At the r²SCAN+rVV10 level, K2Ga4O7 (P-31m) shows a hydrogenic donor ionization energy E<sub>D</sub> of 55.4 meV, an orbit radius of a donor electron in the hydrogenic model of 12.8 angstrom and a static dielectric constant for point-charge screening of 10.2.
According to r2SCAN, A15 Cr<sub>3</sub>Ge has a formation energy from the elements of 0.0 eV per atom.